At the PBEsol level, Ba2SrB2O6 (R-3m) shows an elastic stiffness constant C33 of 87.23 GPa, an elastic stiffness constant C44 of 25.17 GPa, a ν (Hill average) of 0.323, a longitudinal sound speed in the polycrystalline material of 5.076 km/s, an aggregate shear-wave velocity V_S of 2.597 km/s and a Debye temperature Θ_D from the average sound velocity of 353.7 K.

According to AM05, rhombohedral CsBrF2 (R-3m, rhombohedral) (+1.5% biaxial strain parallel to (0001), zero out-of-plane strain) has a computed bandgap of 3.2 eV.

According to r²SCAN+D3(BJ)-ATM, KRbH2I4 (I422) has a V/N of 35 Å3/atom.

At the r2SCAN level, Sn4SiGe3 (Cm) shows a V/N of 28 Å3/atom.

At the HSE06 level, rhombohedral Al4Ga3P7 (R3m, rhombohedral) (cell parameters taken from Ga3Al4As7) shows a computed bandgap of 2.2 eV.

According to HSE06, tetragonal Ag2Ca3Si (P4/mmm, tetragonal) has a V/N of 25 Å3/atom.

At the PBEsol level, tetragonal MnNaSe2 (I-4m2, tetragonal) shows a density of electronic states g(E) within roughly 0.2 eV on either side of the Fermi level of 0.345 states/eV per atom, an average v_F of 3.859 10⁵ m/s, a spin polarization near the Fermi level of 98.89 % and a maximum local spin moment of 3.640 μ_B.

At the r2SCAN level, Ti2WNi (Fm-3m) (+1.5% uniaxial strain along [001], other dimensions held) (remark: without LO-TO splitting) shows a highest phonon wavenumber at q = 0 (without LO–TO splitting) of 278 cm-1.

According to HSE06, tetragonal NiIrGe4 (P4/mmm, tetragonal) has a V/N of 16 Å3/atom.

According to PBEsol, rhombohedral PdBaH2 (R-3m, rhombohedral) (remark: without LO-TO splitting) has a highest phonon wavenumber at q = 0 (without LO–TO splitting) of 1815 cm-1.

At the PBEsol level, CaZnAgIn (F-43m) shows an elastic stiffness constant C44 of 34.93 GPa, a ν (Hill average) of 0.326, a longitudinal sound speed in the polycrystalline material of 3.659 km/s, an aggregate shear-wave velocity V_S of 1.859 km/s and a Debye temperature Θ_D from the average sound velocity of 227.6 K.

According to HISS, hexagonal AuYP (P-6m2, hexagonal) has a computed bandgap of 0.0 eV.

According to rVV10, monoclinic Ti2Zr2Se3S5 (Cm, monoclinic) has a B_0 of 37 GPa.

At the LDA level, orthorhombic PtMg2O4 (Imma, orthorhombic) (remark: doubtful: it includes the strain energy of another functional's geometry) shows an E_f of -2.1 eV per atom.

At the PBEsol level, tetragonal AcSBr (P4/nmm, tetragonal) shows a V/N of 31 Å3/atom.

According to vdW-DF3-opt2, tetragonal ZnAuTi4 (P4/mmm, tetragonal) (cell parameters taken from Ti4NiZn) has a density of electronic states g(E) within roughly 0.2 eV on either side of the Fermi level of 0.659 states/eV per atom.

At the HISS level, Ba2Mg3In (R-3m) shows a V/N of 33 Å3/atom.

At the PET-OMat-S (machine-learned potential) level, trigonal Zn2CdBe3Te6 (P3m1, trigonal) shows an elastic stiffness constant C44 of 19.71 GPa, a ν (Hill average) of 0.280, a longitudinal sound speed in the polycrystalline material of 3.849 km/s, an aggregate shear-wave velocity V_S of 2.127 km/s and a Debye temperature Θ_D from the average sound velocity of 234.9 K.

At the r2SCAN level, tetragonal Zn4BeS5 (I-4m2, tetragonal) (+2.4% biaxial strain parallel to (001), zero out-of-plane strain) (remark: without LO-TO splitting) shows a highest phonon wavenumber at q = 0 (without LO–TO splitting) of 535 cm-1.

At the rMS-RPBEl level, hexagonal Zn3Ti (P63/mmc, hexagonal) (cell parameters taken from ZrZn3) shows a computed bandgap of 0.0 eV.

According to PBEsol, hexagonal InSc4GeC2 (P-6m2, hexagonal) has an elastic stiffness constant C33 of 196.5 GPa, an elastic stiffness constant C44 of 54.06 GPa, a ν (Hill average) of 0.234, a longitudinal sound speed in the polycrystalline material of 6.212 km/s, an aggregate shear-wave velocity V_S of 3.660 km/s and a Debye temperature Θ_D from the average sound velocity of 468.4 K.

According to SG4, HgHCl (P1) has an average electron effective mass of 0.60 m0.

At the PET-OMAD-S (machine-learned potential) level, cubic SnAl3Pd2 (Pn-3m, cubic) shows a modulus of rigidity (Hill average) of 39.44 GPa, an aggregate Young's modulus Y (VRH) of 105.1 GPa, a highest zone-center phonon frequency of the computed cell of 272.9 cm-1, an energy of mixing ΔE_mix (reference states: PdAl2 and PdSn2, both in space group Fm-3m) of 8.885 meV per atom, a ν (Hill average) of 0.332 and a longitudinal sound speed in the polycrystalline material of 5.009 km/s.

According to LDA, orthorhombic Zn2Ag4ScYSr2 (C222, orthorhombic) has a density of electronic states g(E) within roughly 0.2 eV on either side of the Fermi level of 0.896 states/eV per atom.